Computed values

AlHCl (I4/mmm, no. 139); PET-MAD-S 1.6 (machine-learned potential); formation energy: -0.20 eV atom⁻¹
HfTi₃C₄ (Pm3̄m, no. 221); WC (remark: doubtful: it includes the strain energy of another functional's geometry); formation energy: -0.96 eV atom⁻¹
MoW₃O₈ (Pm3̄m, no. 221); DFT (PBEsol); formation energy: -1.63 eV atom⁻¹
Hf₃VC₄ (Pmmm, no. 47); DFT-LDA (remark: doubtful: it includes the strain energy of another functional's geometry); formation energy: -0.77 eV atom⁻¹
ZrMgSi (P6̄m2, no. 187); DFT-LDA; formation energy: -0.29 eV atom⁻¹
Al₃Ga₂PAs₄ (Imm2, no. 44); DFT-LDA (remark: doubtful: it includes the strain energy of another functional's geometry); formation energy: -0.42 eV atom⁻¹
MgCdSi₂As₄ (I4̄, no. 82); hybrid DFT (HSE06); formation energy: -0.31 eV atom⁻¹
TiSnS₄ (I4̄, no. 82); DFT (PBEsol); formation energy: -0.68 eV atom⁻¹
Sc₂ZrGa (Pmm2, no. 25); DFT (PBEsol); formation energy: -0.27 eV atom⁻¹
BeZnSe₂ (Pmn2₁, no. 31); PET-OMAD-S (machine-learned potential); formation energy: -0.73 eV atom⁻¹
La₂RuAgC (P4/mmm, no. 123); vdW-DF2; formation energy: -0.45 eV atom⁻¹
Zn₂Sn₂Sb₃P (C2, no. 5); DFT-LDA; formation energy: -0.05 eV atom⁻¹
ZnF₂ (R3̄m, no. 166); TM (remark: doubtful: it includes the strain energy of another functional's geometry); formation energy: -2.29 eV atom⁻¹; vs measured: ZnF2 (P42/mnm): formation enthalpy -736.4 kJ/mol (298 K)
Ga₄S₄TeSe (Imm2, no. 44); r2SCAN+D3(BJ) (remark: doubtful: it includes the strain energy of another functional's geometry); formation energy: -0.78 eV atom⁻¹
stannite-type Ag₂ZnGeS₄; MS-B86bl; formation energy: -0.27 eV atom⁻¹; vs measured: Ag2ZnGeS4 (phase not stated): formation enthalpy -449.2 kJ/mol (298.15 K, from equilibrium with GeS, GeS2 and ZnS, extrapolated from about 500 K, EMF of galvanic cells)
ReFeB2 (Amm2); optB88-vdW (remark: doubtful: it includes the strain energy of another functional's geometry); formation energy: -0.23 eV atom⁻¹
Nb₂W₃Mo₄ (P3̄m1, no. 164); optB88-vdW (remark: doubtful: it includes the strain energy of another functional's geometry); formation energy: -0.09 eV atom⁻¹
Ni3InN (Pm-3m); hybrid DFT (HSE06); formation energy: -0.20 eV atom⁻¹
Al₃P₂As (C222, no. 21); DFT (r2SCAN); formation energy: -0.71 eV atom⁻¹
W₂Mo₂Ir₃Pt (Cmm2, no. 35); DFT (PBEsol); formation energy: -0.34 eV atom⁻¹
CoGe₂ (Fm3̄m, no. 225); optB88-vdW; formation energy: -0.11 eV atom⁻¹
Mg2CdZnO4 (R3m); MACE-MPA-0 (machine-learned potential); formation energy: -2.03 eV atom⁻¹
Al2Ir (C2/m); PET-OMat-S (machine-learned potential); formation energy: -0.56 eV atom⁻¹
Ge₃N₂ (R3̄m, no. 166); DFT (PBEsol); formation energy: 0.39 eV atom⁻¹